First-principles data

| Crystal | Case | Theory | Remark | Result |
|---|---|---|---|---|
| free-standing GeO<sub>2</sub>(001) thin film (rutile, P42/mnm, 9 cation layers) | before adsorption | LDA on r²SCAN+rVV10 geometries | not checked against measurements | surface energy (mean of both faces) 2.52 J/m²; energy relative to the bulk rutile (P42/mnm) phase 678.5 meV per cation; magnitude of the difference between its faces' vacuum levels 0.00 eV |
| amorphous In-Ga-Zn-O (In:Ga:Zn = 1:3:6) | O atom (bonded to 2 Ga and 1 Zn at 1.84 to 1.90 Å), pristine, quenched model 3 | LAK on r²SCAN geometries | such values missed their lab check; a learned potential made the glass | quadrupole coupling C_Q of ¹⁷O 5.08 MHz |